DFT results

Compound; Symmetry; Method; Remark; ΔH_mix relative to BaGaAlS4 (P4/nbm) and BaGaAlSe4 (P4/nbm) [meV atom⁻¹]
Al2Ba2Ga2SSe7; Cm; r2SCAN+D3(BJ); doubtful: it includes the strain energy of another functional's geometry; 2.176